Computed values

r2SCAN predicts that a (112̄0)-oriented surface of Ti₄N₃ [R3̄m] (film thickness 7.4 Å) has a density of electronic states g(E) within roughly 0.2 eV on either side of the Fermi level of 0.498 states/eV per atom.
rVV10 gives HfTiSnS₆ [Cm] (remark: without LO-TO splitting) a highest phonon wavenumber at q = 0 (without LO–TO splitting) of 338 1/cm.
HSE06 predicts that N substituting for O (next to 6 Cd) in Cd4HgO5 [C2/m] (1 in 15) (remark: doubtful: a missing or small moment may come from starting with too little spin, or none) has a density of electronic states g(E) within roughly 0.4 eV on either side of the Fermi level of 0.238 states/eV per atom.
r2SCAN predicts that Na(Ge) (site 1 of 2) in Pt₂Ge [P31m] (site fraction 1/9) has an a of 6.940 Å, a length of lattice vector c of 3.397 Å, a mean dopant–neighbour distance over the 9 closest atoms of 2.765 Å and a relative change in volume per atom of 1.700 %.
MN15-L predicts that Mg substituting for Si in TaSi2 [P3212] (1 in 18) has a density of electronic states g(E) within roughly 0.4 eV on either side of the Fermi level of 0.267 states/eV per atom.
MS-B86bl gives a (001)-oriented surface of Ag₂ZnF₅ [Cmcm] (film thickness 5.3 Å) a density of electronic states g(E) within roughly 0.2 eV on either side of the Fermi level of 0.629 states/eV per atom.
r2SCAN gives a (110)-oriented surface of TiMn₂Sb [Fm3̄m] (film thickness 4.2 Å) (remark: doubtful) a density of electronic states g(E) within roughly 0.2 eV on either side of the Fermi level of 0.404 states/eV per atom, a DOS spin polarization near E_F of -5.73 % and a maximum local spin moment of 3.662 Bohr magnetons.
vdW-DF3-opt1 gives La₃Rh₂Ga₃ [P6̄2m] a theoretical band gap of 0.00 eV.
r2SCAN gives MgZn₂Se₂Te [Cmc2₁] a V/N of 25.8 A^3/atom.
HSE06 gives Hᵢ (q = 0) in KHBr₂ [P6₃/mmc] (simulation box of 32 atoms) a maximum host-atom displacement of 2.525 Å.
HISS predicts that a (112̄0)-oriented surface of YAgSe₂ [P3̄m1] (film thickness 4.0 Å) has an electron affinity χ of 3.55 eV.
r²SCAN+rVV10 gives a (100)-oriented surface of LaNiAgSi₂ [P4/nmm] (film thickness 4.2 Å) a γ_surf of 1.55 J m-2.
LDA gives As(Te) (site 1 of 3) in Cd₄Hg₄S₅Te₃ [Pm] (site fraction 1/6) (remark: doubtful: the moment doesn't fit the electron count, so bands are partly filled on this k-mesh) a net spin magnetic moment per cell of 0.660 Bohr magnetons and a maximum local spin moment of 0.213 Bohr magnetons.
HSE06+D3 predicts that a sheet of SiSe2 [P-4m2] (2 layers) has a VBM depth below vacuum of 5.45 eV.
SevenNet-l3i5 (machine-learned potential) predicts that TaNb4CN4 [I4mm] has a V/N of 11.1 A^3/atom.
HSE06 gives Zn(Li) in LiCa₂NTe [P4/mmm] (site fraction 1/6) (remark: doubtful: it includes the strain energy of another functional's geometry) a substitutional energy of 1.10 eV.
r2SCAN gives Heusler MnCo₂Sb a net spin moment of 1.50 μ_B/atom.
HSE06 gives TiPd₅Cu₂ [I4/mmm] a theoretical band gap of 0.00 eV.
WC predicts that a (010)-oriented surface of CoPt₃Ni₂ [Cmmm] (film thickness 5.7 Å) has a net spin moment of 0.79 μ_B/atom.
PET-OMAD-S (machine-learned potential) gives LiCd₂La₃Pd₃ [Amm2] an enthalpy of formation of -0.64 eV/atom.
r2SCAN gives Sc8AgAu3Hg2Al2 [Cm] a density of electronic states g(E) within roughly 0.4 eV on either side of the Fermi level of 0.706 states/eV per atom and an E_mix (ref. Sc₄Ag₂HgAl and Sc₄Au₂HgAl, both R3̄m) of -1.751 meV per atom.
r²SCAN+SOC predicts that Sc substituting for Ti (site 1 of 3) in HfTi3C2As2 [P3m1] (1 in 12) has a density of electronic states g(E) within roughly 0.4 eV on either side of the Fermi level of 0.519 states/eV per atom.
PET-OMat-S (machine-learned potential) predicts that SrPdSb [P63/mmc] has a bulk modulus B_0 of 54 GPa.
HSE06 predicts that Ti(Hf) in Be₂Hf [P6/mmm] (site fraction 1/12) has a substitutional energy of 0.25 eV.